formula & symmetry & theory & compression modulus [GPa] \\
\hline
ScLaRu2Sn2 & P4mm & DFT (PBEsol) & 76 \\
cubic Ag$_3$VSe$_4$ & P$\bar{4}$3m & PET-OMat-S (machine-learned potential) & 19 \\
CaMnAs & P4/nmm & rVV10 & 64 \\
monoclinic Ta$_2$V$_4$AsP$_5$ & Cm & SevenNet-0 (machine-learned potential) & 156 \\
orthorhombic Al$_2$SSe$_2$ & Imm2 & DFT (PBEsol) & 31 \\
rhombohedral CdZn$_3$Ge$_2$O$_8$ & R$\bar{3}$m & DFT (PBEsol) & 177 \\
CsRbLiRhBr6 & P3m1 & PET-OMAD-S (machine-learned potential) & 11 \\
tetragonal strontium aluminum niobate & I4/m & DFT (PBEsol) & 178 \\